Simulation summary

crystal	system	theory	remark	energy of adsorption, negative when adsorption is favorable [eV]
MeSH adsorbed on fluorinated α-Al2O3(0001), with 15.3 bridging F per nm²	coverage 0.73 per nm², intact	RPBE-D3//r²SCAN+rVV10	not checked against measurements	-0.23